Simulation summary

Crystal, Symmetry, System, Theory, Remark, Result
Y, P63/mmc, cleavage on the (0001) plane, r²SCAN, "this method missed its lab check; a lower, probably false magnetic state was set aside; leaves out plastic flow and lattice trapping", Griffith mode-I fracture toughness 0.385 MPa m^0.5
Nb, "Im-3m, #229", cleavage along the (211) plane, r²SCAN, this method missed its lab check; r2SCAN probably overstates the clean faces' magnetism; leaves out plastic flow and lattice trapping, Griffith mode-I fracture toughness (lowest over the crack front's directions) 0.59 MPa m^0.5; Griffith mode-I fracture toughness (highest over the crack front's directions) 0.62 MPa m^0.5
Sc, "P6_3/mmc, #194", cleavage along the (0001) plane, r²SCAN, "this method missed its lab check; a lower, probably false magnetic state was set aside; leaves out plastic flow and lattice trapping", Griffith mode-I fracture toughness 0.466 MPa m^0.5